DFT results

Q: What does HSE06 give for monogermane (space group C2/c) (pressure: 8 GPa)?
A: The calculated direct gap Eg,dir is 6.024 eV.

Q: What does PBEsol give for TiIrNiGe (space group I4̄m2) (remark: without LO-TO splitting)?
A: The highest Γ-point phonon frequency is 283 cm⁻¹.